Compound, Symmetry, Case, Method, Transient electron drift velocity averaged over the initial 50 nm at 100 kV/cm and 600 K [10⁷ cm/s], Electron drift mobility in the field direction from Monte Carlo simulation at 600 K [cm² V⁻¹ s⁻¹]
CuMg₂InS₄, "Pmn2₁, orthorhombic", "bands: hse06, direction: fastest, kelvin: 600, field: 100, length: 50", ensemble Monte Carlo (on r2SCAN's valleys corrected by HSE06), 1.17, 160